* CoPdSi₂W₈ (P422): SevenNet-0 (machine-learned potential) elastic constant C44 69.40 GPa
* KNbO₃ (Pm3̄m): GW (G₀W₀@PBE) calculated band gap 2.5 eV